Relaxed structures from a DFT study of these cases:
- an N vacancy with added F near the interface of Si3N4 on the polar faces of Al0.25Ga0.75N
- an N vacancy near the interface of Si3N4 on the polar faces of Al0.25Ga0.75N

They can include metastable forms and reference structures, such as a clean host or a free molecule. Learned potentials proposed many of the starting structures, and made any amorphous part.

A periodic cell (Al20FGa55H21N145Si50, charge +2), relaxed in HSE06:
292
Lattice="11.4786 0 0 -0.4415 11.4701 0 -0.3003 -0.2072 23.7841" pbc="T T T"
H 7.299 10.305 0.028
N 10.197 1.204 0.475
N 0.038 6.635 0.538
N 9.174 4.412 0.682
N 6.992 1.984 0.811
N 3.832 2.718 0.832
N 0.75 3.526 0.838
N 6.089 5.03 0.768
N 2.124 8.903 0.849
N 10.562 9.683 0.835
N 4.305 11.079 0.77
N 8.306 7.375 0.931
N 5.247 8.046 0.925
N 1.636 0.419 0.97
N 3.099 5.81 0.983
N 7.471 10.42 1.015
Ga 8.746 2.5 1.235
Ga 10.14 7.859 1.334
Al 9.251 10.973 1.316
Ga 6.537 0.275 1.415
Ga 3.365 0.896 1.429
Al 0.403 1.683 1.352
Ga 5.685 3.195 1.392
Ga 10.953 4.876 1.39
Ga 7.833 5.575 1.443
Ga 1.785 7.056 1.37
Al 0.838 10.191 1.421
Ga 2.576 4.094 1.454
Al 4.766 6.272 1.453
Ga 3.901 9.333 1.493
Ga 6.989 8.633 1.553
N 9.227 10.941 3.242
N 0.355 1.761 3.275
N 8.792 2.519 3.256
N 10.964 4.851 3.311
N 10.099 7.844 3.308
N 0.859 10.079 3.335
N 6.526 0.207 3.373
N 3.495 0.958 3.383
N 5.66 3.325 3.359
N 2.573 4.055 3.407
N 7.827 5.552 3.379
N 4.828 6.333 3.382
N 1.73 7.118 3.377
N 3.896 9.325 3.425
N 6.951 8.615 3.471
Ga 1.686 0.452 3.898
Ga 10.098 1.247 3.933
Ga 6.997 2.017 3.911
Ga 9.205 4.286 3.939
Al 3.04 5.831 3.902
Ga 10.546 9.653 3.922
Ga 3.901 2.757 3.977
Ga 0.802 3.524 3.955
Al 6.085 5.057 3.966
Ga -0.032 6.609 3.984
Ga 8.331 7.344 3.979
Al 5.211 8.082 4.008
Al 2.138 8.858 3.991
Ga 7.454 10.444 3.958
Ga 4.344 11.147 4.026
N 2.998 5.846 5.846
N 1.693 0.466 5.887
N 10.097 1.23 5.896
N 6.987 1.963 5.9
N 3.892 2.753 5.928
N 0.772 3.548 5.921
N 9.253 4.3 5.905
N 6.102 5.043 5.864
N 5.186 8.133 5.9
N 2.161 8.857 5.901
N 10.535 9.656 5.889
N 7.422 10.463 5.926
N -0.032 6.561 5.951
N 8.333 7.363 5.953
N 4.368 11.134 5.987
Al 6.543 0.222 6.518
Ga 3.45 0.968 6.546
Ga 0.386 1.741 6.542
Ga 8.76 2.495 6.498
Ga 5.662 3.254 6.515
Ga 2.567 4.054 6.503
Al 10.984 4.801 6.514
Ga 7.867 5.535 6.462
Ga 4.766 6.321 6.499
Al 1.726 7.098 6.477
Ga 10.134 7.882 6.506
Ga 6.956 8.666 6.468
Al 3.887 9.374 6.512
Ga 0.835 10.156 6.531
Ga 9.211 10.925 6.529
N 6.537 0.219 8.436
N 10.988 4.796 8.425
N 7.823 5.552 8.445
N 1.723 7.1 8.379
N 3.92 9.334 8.412
N 3.423 1.003 8.519
N 0.416 1.704 8.525
N 8.756 2.507 8.454
N 5.63 3.287 8.486
N 2.609 4.012 8.476
N 4.825 6.32 8.475
N 10.098 7.914 8.505
N 6.941 8.634 8.467
N 0.841 10.194 8.518
N 9.21 10.919 8.494
Ga 8.304 7.359 8.758
Ga 9.206 4.303 9.011
Al 6.088 5.03 9.028
Ga -0.03 6.598 9.006
Al 5.205 8.092 9.01
Ga 4.307 11.141 9.05
Ga 10.091 1.242 9.095
Ga 6.978 2.006 9.074
Al 3.892 2.759 9.084
Ga 0.847 3.514 9.117
Ga 3.018 5.812 9.073
Ga 2.15 8.864 9.093
Ga 7.431 10.43 9.066
Al 1.719 0.46 9.15
Ga 10.561 9.718 9.174
N 9.191 4.325 10.947
N 6.105 4.999 10.933
N -0.005 6.641 10.943
F 8.3 7.369 10.895
N 5.198 8.088 10.91
N 10.071 1.295 11.044
N 3.892 2.768 10.991
N 2.969 5.837 11.028
N 7.448 10.418 11.045
N 4.27 11.049 10.999
N 1.694 0.466 11.08
N 7.04 1.993 11.055
N 0.813 3.505 11.121
N 2.166 8.809 11.071
N 10.565 9.794 11.21
Ga 10.975 4.861 11.537
Ga 6.454 0.202 11.591
Al 0.356 1.715 11.642
Al 8.796 2.563 11.572
Ga 5.639 3.199 11.636
Ga 4.764 6.269 11.566
Ga 6.807 8.762 11.644
Al 3.897 9.28 11.599
Ga 3.477 0.976 11.699
Ga 7.782 5.395 11.67
Al 1.705 7.065 11.677
Ga 10.397 7.999 11.71
Ga 2.598 4.053 11.786
Ga 9.135 11.057 11.797
Ga 0.995 10.167 11.883
H 0.234 1.493 13.215
H 3.712 1.116 13.279
N 6.111 0.018 13.421
N 8.95 2.953 13.373
N 5.025 6.08 13.447
N 6.979 8.227 13.409
N 10.817 5.193 13.457
N 8.113 5.767 13.473
N 1.383 7.17 13.536
N 9.997 7.796 13.495
N 4.061 8.679 13.542
N 5.566 3.129 13.72
N 2.941 4.284 13.655
N 9.034 0.005 13.806
N 1.581 9.842 13.807
H 6.535 3.377 13.946
H 0 4.519 13.887
Si 9.188 4.556 13.945
H 4.273 9.605 13.947
Si 8.4 7.41 14.008
Si -0.196 6.815 14.147
Si 5.472 7.587 14.051
Si 4.54 4.636 14.223
H 0.457 2.637 14.32
Si 2.384 8.354 14.321
H 9.334 10.995 14.374
Si 5.604 1.344 14.462
Si 6.966 11.209 14.5
Si 8.849 1.738 14.572
N 0.553 3.393 15.005
N 7.268 1.4 15.14
Si 2.174 3.905 15.132
Si 0.902 10.611 15.112
N 1.53 0.811 15.374
N 10.676 10.653 15.521
N 9.21 4.317 15.601
N 3.377 2.746 15.696
N 5.692 7.659 15.744
N 8.461 7.853 15.697
N 4.662 0.472 15.762
N 10.108 1.84 15.759
N 6.592 10.178 15.775
N 4.699 4.839 15.943
N -0.392 6.784 15.871
Si 10.626 3.456 16.04
N 2.811 8.047 15.994
Si -0.092 0.807 16.141
Si 3.025 1.188 16.144
H 9.038 5.095 16.225
N 1.941 5.26 16.247
Si 7.035 8.595 16.299
Si 4.372 7.931 16.747
N 1.282 10.014 16.737
Si 4.533 3.349 16.847
Si 9.8 7.582 16.758
Si 5.271 10.869 16.783
H 6.424 2.071 16.937
Si 0.491 5.746 17.023
Si 3.434 5.399 17.058
Si -0.369 10.198 17.148
N 4.241 9.577 17.365
N 11.071 4.216 17.474
Si 2.507 9.164 17.452
N 5.685 2.363 17.579
H 6.81 6.049 17.697
N 2.587 1.367 17.782
N 10.289 8.917 17.781
N -0.145 0.314 17.854
N 9.397 6.427 17.939
N 4.052 6.708 17.946
N 6.836 0.124 18.027
N 7.081 8.772 18.003
N 3.488 4.011 18.053
H 2.04 0.627 18.195
N 0.599 6.755 18.438
H 8.713 2.154 18.6
Si 7.927 5.993 18.657
Si 7.364 10.368 18.734
Si 2.675 2.735 18.801
Si 10.061 3.893 18.918
Si 5.892 1.286 19.016
N 9.656 2.213 18.969
N 8.358 4.432 19.206
Si 10.566 6.517 19.233
N 2.108 8.85 19.179
Si 10.365 0.687 19.277
N 8.975 10.678 19.346
Si 10.102 9.302 19.489
Si 6.5 8.128 19.574
Si 4.273 6.283 19.676
N 4.977 -0.067 19.808
N 1.308 3.037 19.831
Si 1.601 7.271 19.79
N 10.936 4.984 19.934
N 3.832 2.29 19.964
N 5.421 4.909 20.025
N 2.562 5.867 20.121
N 7.495 6.864 20.102
N 4.891 7.931 20.115
N 6.403 2.487 20.226
N 9.889 7.779 20.166
N 6.64 9.757 20.169
Si 7.105 4.058 20.301
N 2.137 0.326 20.353
N -0.028 9.895 20.428
Si 1.716 10.07 20.421
Si 1.131 4.664 20.474
Si 4.898 3.37 20.614
Si 3.771 0.731 20.654
Si 4.781 9.743 20.653
Si 1.127 1.603 20.909
H -0.386 10.704 20.948
N 10.989 0.937 20.997
Si 8.688 7.377 21.325
H 0.146 8.226 21.346
N 0.691 7.367 21.396
N 3.137 9.894 21.515
Si 7.259 10.094 21.771
N 8.373 0.278 22.018
N 7.344 4.329 22.038
N 0.774 4.833 22.186
N 9.543 6.033 22.215
N 8.195 8.743 22.181
H 7.564 0.835 22.309
N 4.064 0.943 22.331
N 4.505 3.646 22.268
N 5.528 10.15 22.254
Si 9.809 1.256 22.375
N 1.665 2.298 22.398
N 10.106 3.036 22.384
H 5.455 6.144 22.397
Si -0.17 6.242 22.492
Si 8.956 4.408 22.69
Si 5.759 4.754 22.793
Si 4.049 10.83 22.803
Si 3.419 2.415 22.895
Si 0.366 3.352 22.896
H 1.891 8.686 23.613
H 10.213 9.456 23.596
H 7.95 7.334 23.705
H 4.983 7.892 23.69

A periodic cell (Al20FGa55H21N145Si50, charge +1, net moment 1 μB), relaxed in HSE06:
292
Lattice="11.4786 0 0 -0.4415 11.4701 0 -0.3003 -0.2072 23.7841" pbc="T T T"
H 7.305 10.307 0.024
N 10.2 1.202 0.475
N 0.041 6.634 0.536
N 9.177 4.41 0.68
N 6.995 1.981 0.805
N 3.834 2.716 0.832
N 0.753 3.524 0.836
N 6.092 5.028 0.766
N 2.126 8.902 0.849
N 10.565 9.682 0.833
N 4.308 11.076 0.77
N 8.308 7.374 0.926
N 5.248 8.044 0.92
N 1.638 0.417 0.964
N 3.102 5.808 0.972
N 7.475 10.419 1.011
Ga 8.748 2.498 1.238
Ga 10.143 7.859 1.336
Al 9.255 10.971 1.32
Ga 6.541 0.273 1.418
Ga 3.367 0.894 1.432
Al 0.407 1.681 1.354
Ga 5.689 3.192 1.393
Ga 10.955 4.874 1.391
Ga 7.836 5.574 1.442
Ga 1.789 7.053 1.373
Al 0.841 10.19 1.425
Ga 2.58 4.095 1.455
Al 4.767 6.27 1.453
Ga 3.904 9.331 1.495
Ga 6.991 8.631 1.55
N 9.23 10.937 3.242
N 0.359 1.758 3.274
N 8.795 2.514 3.252
N 10.967 4.848 3.308
N 10.103 7.841 3.303
N 0.862 10.076 3.335
N 6.531 0.203 3.372
N 3.497 0.954 3.382
N 5.663 3.321 3.355
N 2.576 4.055 3.405
N 7.829 5.548 3.372
N 4.829 6.331 3.378
N 1.734 7.115 3.375
N 3.9 9.321 3.424
N 6.953 8.613 3.463
Ga 1.689 0.449 3.908
Ga 10.101 1.242 3.938
Ga 7 2.012 3.917
Ga 9.208 4.284 3.941
Al 3.043 5.83 3.911
Ga 10.549 9.648 3.931
Ga 3.904 2.755 3.98
Ga 0.805 3.522 3.959
Al 6.088 5.054 3.967
Ga -0.03 6.608 3.989
Ga 8.334 7.341 3.98
Al 5.217 8.079 4.013
Al 2.141 8.855 3.996
Ga 7.457 10.436 3.968
Ga 4.348 11.144 4.03
N 3.001 5.844 5.847
N 1.696 0.462 5.889
N 10.1 1.224 5.896
N 6.99 1.956 5.896
N 3.894 2.75 5.925
N 0.776 3.545 5.92
N 9.258 4.295 5.898
N 6.104 5.039 5.857
N -0.029 6.559 5.948
N 8.336 7.356 5.934
N 5.195 8.13 5.901
N 2.167 8.853 5.902
N 10.538 9.649 5.891
N 7.426 10.454 5.93
N 4.372 11.13 5.985
Al 6.549 0.215 6.526
Ga 0.388 1.739 6.549
Ga 8.763 2.493 6.503
Ga 5.667 3.251 6.519
Ga 2.571 4.051 6.511
Al 10.986 4.8 6.518
Ga 7.872 5.538 6.468
Ga 4.773 6.318 6.507
Al 1.727 7.095 6.485
Ga 10.124 7.873 6.526
Ga 6.973 8.649 6.495
Al 3.895 9.368 6.519
Ga 0.837 10.15 6.541
Ga 9.215 10.917 6.543
Ga 3.455 0.965 6.552
N 6.541 0.214 8.436
N 8.758 2.497 8.45
N 10.993 4.796 8.422
N 7.822 5.529 8.425
N 1.728 7.1 8.382
N 3.928 9.331 8.415
N 3.427 1 8.517
N 0.418 1.704 8.526
N 5.628 3.277 8.478
N 2.612 4.011 8.478
N 4.828 6.317 8.475
N 10.095 7.904 8.497
N 6.954 8.62 8.474
N 0.848 10.193 8.521
N 9.215 10.913 8.505
Ga 8.302 7.327 8.893
Ga 9.208 4.295 9.021
Al 6.087 5.019 9.044
Ga -0.031 6.602 9.015
Al 5.218 8.087 9.021
Ga 10.092 1.24 9.105
Ga 6.979 2.002 9.082
Al 3.895 2.756 9.092
Ga 0.848 3.518 9.124
Ga 3.023 5.813 9.082
Ga 2.157 8.863 9.102
Ga 7.432 10.422 9.088
Ga 4.312 11.139 9.058
Al 1.723 0.462 9.157
Ga 10.567 9.708 9.192
N 9.2 4.305 10.944
N 6.067 4.951 10.934
N -0.001 6.658 10.949
F 8.592 8.034 10.861
N 5.206 8.093 10.916
N 10.072 1.306 11.048
N 3.886 2.763 10.994
N 2.972 5.845 11.033
N 4.268 11.055 11.005
N 1.705 0.487 11.08
N 7.034 1.997 11.056
N 0.816 3.517 11.123
N 2.177 8.817 11.077
N 7.425 10.463 11.06
N 10.624 9.842 11.232
Ga 10.962 4.875 11.527
Ga 7.797 5.552 11.548
Ga 6.452 0.214 11.598
Al 0.357 1.727 11.64
Al 8.786 2.576 11.574
Ga 5.639 3.204 11.639
Ga 4.785 6.261 11.561
Ga 6.849 8.75 11.633
Al 3.91 9.281 11.602
Ga 3.48 0.983 11.704
Al 1.705 7.072 11.679
Ga 10.388 8.033 11.713
Ga 2.601 4.06 11.782
Ga 9.14 11.063 11.785
Ga 1.005 10.187 11.879
H 0.242 1.507 13.216
H 3.714 1.12 13.286
N 6.102 0.028 13.43
N 8.945 2.948 13.377
N 6.982 8.252 13.425
N 10.808 5.199 13.451
N 8.096 5.773 13.455
N 5.018 6.092 13.453
N 1.388 7.172 13.544
N 10.004 7.808 13.508
N 4.064 8.687 13.548
N 5.566 3.131 13.732
N 2.946 4.284 13.657
N 9.028 0.011 13.812
N 1.592 9.85 13.815
H 6.538 3.384 13.94
H -0.012 4.524 13.873
Si 9.163 4.565 13.916
H 4.275 9.615 13.949
Si 8.4 7.401 13.997
Si 5.479 7.597 14.047
Si -0.199 6.819 14.141
Si 4.546 4.644 14.22
H 0.454 2.647 14.31
Si 2.387 8.358 14.32
H 9.327 10.996 14.374
Si 5.606 1.354 14.466
Si 6.962 11.211 14.499
Si 8.846 1.74 14.573
N 0.554 3.396 15.004
Si 2.174 3.908 15.128
Si 0.904 10.615 15.114
N 7.267 1.401 15.152
N 1.53 0.815 15.381
N 10.678 10.658 15.526
N 9.206 4.326 15.583
N 3.374 2.749 15.704
N 5.692 7.66 15.747
N 8.462 7.85 15.698
N 4.662 0.477 15.772
N 10.105 1.846 15.765
N 6.591 10.182 15.781
N 4.7 4.841 15.947
N -0.388 6.784 15.874
Si 10.618 3.466 16.026
N 2.811 8.051 16
Si -0.093 0.814 16.141
Si 3.027 1.19 16.148
H 9.032 5.107 16.2
N 1.943 5.259 16.252
Si 7.038 8.594 16.293
Si 4.374 7.934 16.747
N 1.284 10.021 16.744
Si 4.534 3.351 16.847
Si 9.801 7.582 16.751
Si 5.271 10.871 16.781
H 6.419 2.068 16.934
Si 0.49 5.748 17.018
Si 3.436 5.401 17.057
Si -0.367 10.202 17.148
Si 2.509 9.166 17.45
N 4.243 9.579 17.372
N 11.063 4.218 17.468
N 5.687 2.366 17.582
H 6.81 6.053 17.697
N 2.59 1.367 17.788
N 10.293 8.918 17.782
N -0.145 0.317 17.857
N 9.398 6.433 17.941
N 4.053 6.71 17.948
N 6.841 0.126 18.03
N 7.083 8.774 18.003
N 3.492 4.013 18.059
H 2.036 0.629 18.195
N 0.601 6.752 18.441
H 8.733 2.149 18.553
Si 7.929 5.995 18.654
Si 7.367 10.368 18.732
Si 2.675 2.738 18.801
Si 10.061 3.893 18.911
Si 5.899 1.287 19.014
N 9.653 2.213 18.976
N 8.356 4.433 19.202
Si 10.566 6.517 19.23
N 2.11 8.85 19.181
Si 10.365 0.688 19.278
N 8.976 10.677 19.349
Si 10.105 9.302 19.486
Si 6.501 8.129 19.57
Si 4.273 6.284 19.674
N 4.98 -0.061 19.809
N 1.304 3.037 19.828
Si 1.602 7.271 19.79
N 10.934 4.983 19.932
N 3.823 2.297 19.975
N 5.423 4.911 20.028
N 2.563 5.867 20.124
N 7.497 6.865 20.101
N 4.894 7.931 20.116
N 6.4 2.489 20.227
N 9.893 7.779 20.168
N 6.641 9.758 20.168
Si 7.106 4.06 20.298
N 2.139 0.325 20.356
N -0.026 9.894 20.43
Si 1.719 10.069 20.421
Si 1.128 4.664 20.471
Si 4.897 3.372 20.615
Si 3.772 0.735 20.654
Si 4.783 9.744 20.652
Si 1.129 1.603 20.908
H -0.384 10.705 20.949
N 10.99 0.938 20.998
Si 8.691 7.378 21.322
H 0.147 8.226 21.347
N 0.694 7.367 21.398
N 3.14 9.894 21.515
Si 7.262 10.094 21.768
N 8.375 0.278 22.019
N 7.347 4.328 22.036
N 0.774 4.832 22.184
N 9.545 6.033 22.214
N 8.198 8.744 22.178
H 7.568 0.83 22.325
N 4.067 0.943 22.332
N 4.508 3.646 22.269
N 5.531 10.151 22.253
Si 9.812 1.255 22.376
N 1.667 2.299 22.396
N 10.108 3.035 22.384
H 5.462 6.143 22.397
Si -0.168 6.242 22.494
Si 8.958 4.407 22.689
Si 5.763 4.753 22.794
Si 4.053 10.83 22.803
Si 3.421 2.414 22.895
Si 0.368 3.351 22.896
H 1.893 8.684 23.613
H 10.217 9.456 23.595
H 7.954 7.331 23.701
H 4.981 7.889 23.685

A periodic cell (Al20FGa55H21N145Si50), relaxed in HSE06:
292
Lattice="11.4786 0 0 -0.4415 11.4701 0 -0.3003 -0.2072 23.7841" pbc="T T T"
H 7.321 10.297 0.02
N 10.199 1.193 0.472
N 0.039 6.628 0.533
N 9.174 4.404 0.675
N 6.992 1.968 0.794
N 3.83 2.708 0.829
N 0.751 3.517 0.833
N 6.089 5.02 0.764
N 10.564 9.674 0.834
N 4.306 11.067 0.768
N 8.306 7.366 0.92
N 5.245 8.036 0.915
N 2.123 8.894 0.855
N 1.635 0.406 0.959
N 3.097 5.802 0.96
N 7.477 10.41 1.009
Ga 8.744 2.488 1.238
Ga 10.14 7.851 1.341
Al 9.255 10.96 1.331
Ga 6.542 0.261 1.421
Ga 3.363 0.884 1.433
Al 0.407 1.672 1.355
Ga 5.688 3.18 1.39
Ga 10.954 4.868 1.392
Ga 7.834 5.567 1.441
Ga 1.785 7.044 1.381
Al 0.837 10.181 1.434
Ga 2.579 4.09 1.456
Al 4.761 6.264 1.454
Ga 3.902 9.321 1.501
Ga 6.988 8.622 1.55
N 8.795 2.497 3.244
N 9.229 10.919 3.249
N 0.359 1.746 3.272
N 5.661 3.305 3.345
N 10.968 4.841 3.304
N 10.1 7.829 3.299
N 0.857 10.063 3.342
N 6.532 0.185 3.371
N 3.494 0.941 3.38
N 2.576 4.046 3.402
N 7.826 5.534 3.363
N 4.823 6.323 3.373
N 1.728 7.103 3.378
N 3.9 9.308 3.427
N 6.95 8.599 3.456
Ga 1.687 0.435 3.919
Ga 10.1 1.226 3.943
Ga 6.999 1.997 3.919
Ga 9.208 4.269 3.937
Al 3.039 5.821 3.922
Ga 3.902 2.743 3.981
Ga 0.803 3.512 3.962
Al 6.082 5.041 3.96
Ga -0.039 6.601 4.007
Ga 8.331 7.329 3.985
Al 5.221 8.068 4.026
Al 2.14 8.843 4.005
Ga 10.545 9.627 3.955
Ga 7.455 10.414 3.987
Ga 4.347 11.131 4.036
N 6.089 5.021 5.835
N 2.994 5.835 5.85
N 1.693 0.444 5.893
N 10.102 1.201 5.895
N 6.99 1.937 5.889
N 3.889 2.735 5.92
N 0.777 3.532 5.917
N 9.265 4.271 5.878
N 8.332 7.333 5.917
N 5.206 8.118 5.909
N 2.169 8.841 5.907
N 10.531 9.617 5.913
N 7.426 10.423 5.944
N -0.041 6.554 5.96
N 4.371 11.115 5.985
Al 6.552 0.193 6.532
Ga 8.764 2.477 6.499
Ga 5.666 3.238 6.515
Ga 2.571 4.04 6.516
Al 10.985 4.79 6.519
Ga 7.868 5.518 6.458
Ga 4.774 6.306 6.51
Al 1.718 7.085 6.498
Al 3.902 9.351 6.529
Ga 3.454 0.951 6.557
Ga 0.387 1.725 6.554
Ga 10.081 7.845 6.596
Ga 6.995 8.605 6.556
Ga 0.831 10.13 6.556
Ga 9.214 10.896 6.56
N 6.542 0.195 8.434
N 8.764 2.462 8.436
N 11 4.786 8.415
N 7.803 5.436 8.351
N 1.723 7.092 8.391
N 3.933 9.319 8.422
N 3.426 0.989 8.518
N 0.422 1.695 8.525
N 5.618 3.248 8.467
N 2.615 4.003 8.477
N 4.828 6.307 8.471
N 6.979 8.573 8.517
N 0.846 10.18 8.53
N 9.219 10.894 8.518
N 10.041 7.868 8.559
Ga 9.205 4.27 8.994
Al 6.092 4.992 9.023
Ga -0.049 6.603 9.03
Al 5.236 8.076 9.034
Ga 10.095 1.221 9.108
Ga 6.982 1.988 9.073
Al 3.895 2.747 9.094
Ga 0.848 3.514 9.123
Ga 3.027 5.81 9.086
Ga 2.161 8.854 9.111
Ga 7.432 10.389 9.097
Ga 4.316 11.13 9.062
Al 1.724 0.454 9.162
Ga 8.245 7.173 9.204
Ga 10.56 9.674 9.211
N 9.229 4.294 10.914
N 6.099 4.974 10.912
N 5.211 8.107 10.93
N 10.082 1.318 11.048
N 7.037 2.021 11.045
N 3.907 2.781 10.995
N 2.993 5.853 11.036
N 0.022 6.673 10.963
N 4.266 11.069 11.009
N 1.73 0.517 11.084
N 0.832 3.526 11.119
F 8.674 8.38 11.143
N 2.191 8.825 11.086
N 7.4 10.526 11.061
N 10.689 9.889 11.248
Ga 7.886 5.721 11.341
Ga 10.968 4.885 11.506
Ga 6.446 0.252 11.593
Al 0.364 1.741 11.636
Al 8.79 2.597 11.556
Ga 5.67 3.253 11.621
Ga 4.821 6.262 11.552
Ga 6.849 8.796 11.646
Al 3.92 9.292 11.606
Ga 3.5 1.011 11.702
Al 1.726 7.076 11.685
Ga 2.614 4.071 11.775
Ga 10.449 8.075 11.751
Ga 9.147 11.069 11.766
Ga 1.037 10.218 11.878
H 0.251 1.527 13.215
H 3.749 1.151 13.293
N 8.128 5.832 13.336
N 6.094 0.038 13.426
N 8.934 2.967 13.361
N 10.817 5.215 13.433
N 6.977 8.287 13.443
N 5.022 6.103 13.456
N 10.043 7.846 13.545
N 1.405 7.181 13.553
N 4.069 8.7 13.559
N 5.568 3.149 13.731
N 2.948 4.293 13.658
N 9.018 0.031 13.808
N 1.605 9.868 13.825
H 6.54 3.399 13.939
H -0.013 4.535 13.854
Si 9.146 4.605 13.851
Si 8.416 7.425 13.963
Si 5.486 7.609 14.046
H 4.284 9.629 13.954
Si -0.185 6.827 14.145
Si 4.55 4.655 14.215
H 0.447 2.667 14.296
Si 2.396 8.373 14.321
Si 5.592 1.368 14.45
H 9.317 11.017 14.367
Si 6.955 11.225 14.492
Si 8.831 1.76 14.555
N 0.549 3.408 14.999
N 7.255 1.416 15.146
Si 2.171 3.915 15.123
Si 0.901 10.629 15.114
N 1.522 0.829 15.383
N 9.194 4.37 15.53
N 10.673 10.676 15.524
N 3.369 2.755 15.706
N 8.46 7.848 15.688
N 4.656 0.484 15.771
N 10.089 1.869 15.756
N 5.687 7.666 15.752
N 6.588 10.192 15.779
N 4.698 4.847 15.948
N -0.38 6.786 15.879
Si 10.594 3.495 15.992
N 2.808 8.06 16.008
Si -0.106 0.836 16.132
Si 3.022 1.196 16.146
H 9.025 5.151 16.148
N 1.94 5.259 16.258
Si 7.038 8.6 16.279
Si 9.8 7.587 16.739
N 1.278 10.036 16.747
Si 4.531 3.356 16.842
Si 4.373 7.942 16.75
Si 5.267 10.879 16.774
H 6.41 2.067 16.923
Si 0.486 5.748 17.017
Si 3.436 5.404 17.056
Si -0.375 10.217 17.142
Si 2.505 9.175 17.445
N 4.24 9.589 17.376
N 11.038 4.225 17.451
N 5.685 2.37 17.578
H 6.803 6.06 17.69
N 2.589 1.37 17.789
N 10.292 8.925 17.774
N -0.156 0.332 17.852
N 9.393 6.443 17.937
N 6.841 0.132 18.028
N 4.051 6.713 17.95
N 7.083 8.778 17.995
N 3.494 4.017 18.061
H 2.026 0.635 18.189
N 0.597 6.75 18.443
H 8.734 2.147 18.524
Si 7.924 6.002 18.643
Si 7.365 10.371 18.724
Si 2.673 2.741 18.798
Si 10.049 3.896 18.898
Si 5.9 1.29 19.008
N 9.639 2.216 18.979
N 8.347 4.438 19.192
Si 10.56 6.519 19.225
N 2.106 8.851 19.179
Si 10.358 0.694 19.274
N 8.974 10.68 19.347
Si 10.104 9.304 19.478
Si 6.499 8.133 19.561
Si 4.269 6.287 19.671
N 4.978 -0.056 19.806
N 1.297 3.038 19.821
Si 1.597 7.272 19.788
N 10.924 4.981 19.924
N 3.812 2.302 19.981
N 5.418 4.914 20.029
N 2.559 5.869 20.124
N 7.494 6.869 20.094
N 4.893 7.935 20.114
N 6.394 2.494 20.222
N 9.891 7.782 20.164
N 6.637 9.761 20.162
Si 7.1 4.065 20.292
N 2.136 0.325 20.354
N -0.029 9.896 20.425
Si 1.716 10.069 20.417
Si 1.117 4.664 20.465
Si 4.892 3.374 20.614
Si 4.781 9.748 20.646
Si 3.769 0.737 20.652
Si 1.125 1.605 20.901
H -0.388 10.707 20.942
N 10.986 0.939 20.994
Si 8.687 7.379 21.316
H 0.141 8.224 21.347
N 0.69 7.367 21.399
N 3.138 9.894 21.51
Si 7.258 10.095 21.763
N 8.372 0.277 22.017
N 7.345 4.328 22.031
N 0.766 4.829 22.178
N 9.541 6.032 22.209
N 8.194 8.745 22.171
N 5.528 10.151 22.247
H 7.568 0.823 22.343
N 4.064 0.939 22.33
N 4.506 3.644 22.269
Si 9.81 1.252 22.377
N 1.665 2.298 22.39
N 10.106 3.032 22.381
H 5.46 6.139 22.396
Si -0.172 6.24 22.494
Si 8.955 4.405 22.687
Si 5.76 4.749 22.794
Si 4.05 10.826 22.802
Si 3.418 2.411 22.893
Si 0.365 3.348 22.894
H 1.888 8.677 23.619
H 10.218 9.453 23.597
H 7.954 7.323 23.695
H 4.976 7.883 23.681
